First-principles data

mercury dibromide (P42/nmc, No. 137), (001) plane strained biaxially by -3% / r²SCAN+D3(BJ) / out-of-plane strain normal to (001) 4.997 %
cubic strontium titanium oxide (Pm-3m, No. 221), uniaxial ε_[001] = -1.5%, ε_⊥ = 0 / LAK / computed band-gap energy 2.41 eV; vs experimental value: unstrained SrTiO3 (Pm-3m): band gap = 3.2 eV (bulk)
tetragonal PbTiO3 (P4mm) / DFT-PBE / cell length a 3.837 Å / lattice parameter c 4.752 Å / mass per unit volume 7.193 g/cm3 / mean nearest-neighbor separation 1.990 Å / shortest Pb–X distance (X in the first shell) 2.487 Å / maximum first-shell Pb–neighbour separation r_max 2.487 Å; vs experimental value: a = 3.902, c = 4.147 Å (tetragonal), density = 7.82 g/cm³ (macedonite, tetragonal perovskite)
rock-salt indium mononitride (Fm-3m, No. 225), constrained to the ZrN lattice / DFT (LDA) / computed band-gap energy 0.28 eV; vs experimental value: unstrained InN (phase not stated): band gap = 0.7 eV (approximate, revised value)